First-principles data

PET-OMAD-S (machine-learned potential) gives Pt3Hg (space group Pm-3m) (+0.8% biaxial strain in the (111) plane) a lowest q = 0 optical phonon frequency ν_opt (minus sign if imaginary) of 99.46 cm-1.

SevenNet-l3i5 (machine-learned potential) gives tetragonal NbTaMoC₃ (space group #107) a lowest q = 0 optical phonon frequency ν_opt (minus sign if imaginary) of -86.60 cm-1.

r2SCAN meta-GGA predicts that hexagonal AlTi (space group #187) ((112̄0) in-plane biaxial strain of +1.6%) has a lowest q = 0 optical phonon frequency ν_opt (minus sign if imaginary) of 167.6 cm-1.

DFT (PBEsol) gives hexagonal Ag₃Ca₃PSb₂ (space group #174) a lowest q = 0 optical phonon frequency ν_opt (minus sign if imaginary) of 63.16 cm-1.

DFT (PBE) predicts that tetragonal TiSiO₄ (space group #82) has a lowest q = 0 optical phonon frequency ν_opt (minus sign if imaginary) of 19.31 cm-1.

PET-OMAD-S (machine-learned potential) predicts that cubic Ni₃Zr₃Sb₄ (space group #220) (at p = 7.5 GPa) has a lowest q = 0 optical phonon frequency ν_opt (minus sign if imaginary) of 81.99 cm-1.

PET-OMAD-S+D3(BJ) (machine-learned potential) predicts that SrHgPBr (space group Pmm2) (+2% uniaxial strain along [001]) has a lowest q = 0 optical phonon frequency ν_opt (minus sign if imaginary) of 53.82 cm-1.

PBEsol+D3(BJ) predicts that Mg3ZnO4 (space group Cmmm) (-3% biaxial strain in the (001) plane) has a lowest q = 0 optical phonon frequency ν_opt (minus sign if imaginary) of 191.0 cm-1.

DFT (PBE) gives SiGe (space group P3m1) (at 1 GPa) a lowest q = 0 optical phonon frequency ν_opt (minus sign if imaginary) of 54.66 cm-1.

PET-OMat-S (machine-learned potential) gives GeBiGaS4 (space group I-4m2) a lowest q = 0 optical phonon frequency ν_opt (minus sign if imaginary) of -168.0 cm-1.

MACE-MPA-0 (machine-learned potential) gives orthorhombic BiY₂SbO₇ (space group #74) a lowest q = 0 optical phonon frequency ν_opt (minus sign if imaginary) of -67.37 cm-1.

PET-OMat-S (machine-learned potential) gives tetragonal NaSb (space group #123) ((001) in-plane biaxial strain of +2%) a lowest q = 0 optical phonon frequency ν_opt (minus sign if imaginary) of 104.3 cm-1.

GFN1-xTB (tight binding) predicts that trigonal AlGa₃As₄ (space group #156) (uniaxial strain ∥ [0001]: -1.5%) has a lowest q = 0 optical phonon frequency ν_opt (minus sign if imaginary) of 39.51 cm-1.

MACE-MPA-0 (machine-learned potential) gives rhombohedral Al₂NP (space group #160) a lowest q = 0 optical phonon frequency ν_opt (minus sign if imaginary) of 157.7 cm-1.

MACE-MPA-0+D3(BJ) (machine-learned potential) predicts that trigonal Al₄PAs₂Sb (space group #156) has a lowest q = 0 optical phonon frequency ν_opt (minus sign if imaginary) of 52.92 cm-1.

DFT (PBE) gives monoclinic Al₇ScN₈ (space group #6) a lowest q = 0 optical phonon frequency ν_opt (minus sign if imaginary) of 141.1 cm-1, an average ε∞ of 4.905 and a directionally averaged long-wavelength refractive index of 2.215.